Ba2AcLaO4I2 [Cm] by HSE06 => energy relative to the Amm2 order with 53% unlike pairs -5.397 meV/atom